First-principles data

## Ca5Ir3O12 (P-62m, #189), neutral vacancy on the O sublattice (VO), 3f site (0.8, 0, 0), under O-rich conditions
r²SCAN results
E_f (unrelaxed): 3.87 eV
total magnetic moment change ΔM: 0.2 Bohr magnetons

## Zr6Ru7Ga16 (Fm-3m), neutral Ga vacancy, site 32f at 0.12 0.12 0.12, Ga-rich
r²SCAN results
remark: ends as Ru on Ga's site beside a vacancy of Ru
E_f (unrelaxed): 2.18 eV
total magnetic moment change ΔM: 0.0 Bohr magnetons

## Cu2HfIn (Fm-3m, #225), neutral vacancy on the In sublattice (VIn), In-rich
r²SCAN results
remark: ends as Cu on In's site beside a vacancy of Cu
E_f (unrelaxed): 2.79 eV
total magnetic moment change ΔM: 0.0 Bohr magnetons

## Fe2Pd7 (Fmmm, #69), neutral vacancy on the Pd sublattice (VPd), 4a position, fractional coordinates 0, 0, 0, palladium-rich environment
r²SCAN results
E_f (unrelaxed): 1.49 eV
total magnetic moment change ΔM: -0.3 Bohr magnetons

## Ba8RhPd5 (I-4), neutral Ba vacancy, site 8g at 0.06 0.19 0.31, Ba-rich
r²SCAN results
E_f (unrelaxed): 2.53 eV
total magnetic moment change ΔM: 0.0 Bohr magnetons

## N5Ta4 (I4/m, #87), neutral vacancy on the N sublattice (VN), Wyck. 8h, x/a = 0.19, y/b = 0.59, z/c = 0, N-rich chemical potentials
r²SCAN results
E_f (unrelaxed): 3.01 eV
total magnetic moment change ΔM: 0.0 Bohr magnetons

## C3H9F6N3O2V2 (P2221, #17), neutral vacancy on the C sublattice (v_C), 2c site (0, 0.2, 0.25), under C-rich conditions
r²SCAN+U+rVV10 results
E_f (unrelaxed): 7.94 eV
total magnetic moment change ΔM: 0.0 Bohr magnetons

## Al9Co2Sr (P6/mmm, #191), neutral vacancy on the Sr sublattice (VSr), Sr-rich
r²SCAN results
E_f (unrelaxed): 2.80 eV
total magnetic moment change ΔM: 0.0 Bohr magnetons

## CoRu7 (P-6m2, #187), neutral vacancy on the Ru sublattice (VRu), 3k position, fractional coordinates 0.84, 0.16, 0.5, Ru-rich chemical potentials
r²SCAN results
E_f (unrelaxed): 2.46 eV
total magnetic moment change ΔM: 0.3 Bohr magnetons

## CrO4P (Imma, #74), neutral vacancy on the P sublattice (VP), Wyckoff site 8g, x = 0.25, y = 0.57, z = 0.25, phosphorus-rich environment
r²SCAN+U results
E_f (unrelaxed): 13.98 eV
total magnetic moment change ΔM: 3 Bohr magnetons

## famatinite (Cu3S4Sb), neutral vacancy on the Cu sublattice (VCu), 2a position, fractional coordinates 0, 0, 0, copper-rich environment
r²SCAN results
E_f (unrelaxed): 0.79 eV
total magnetic moment change ΔM: 0.0 Bohr magnetons

## AlAsSeZn (R3m, #160), neutral vacancy on the Zn sublattice (VZn), Zn-rich
r²SCAN results
E_f (unrelaxed): 3.38 eV

## Al2F2O8P2Sr (P212121, #19), neutral vacancy on the Sr sublattice (VSr), Sr-rich
r²SCAN results
E_f (unrelaxed): 12.14 eV
total magnetic moment change ΔM: 2 Bohr magnetons

## HfO4Zr (P-4m2, #115), neutral vacancy on the Hf sublattice (VHf), Hf-rich
r²SCAN results
E_f (unrelaxed): 18.39 eV
total magnetic moment change ΔM: 2 Bohr magnetons

## La2Ti2O7 (Cmc21), neutral O vacancy, site 4a at 0 0.38 0.81, O-rich
r²SCAN results
E_f (unrelaxed): 6.45 eV
total magnetic moment change ΔM: 1.8 Bohr magnetons

## ZrVGe (I4/mmm), neutral V vacancy, V-rich
r²SCAN results
E_f (unrelaxed): 2.48 eV
total magnetic moment change ΔM: 2.3 Bohr magnetons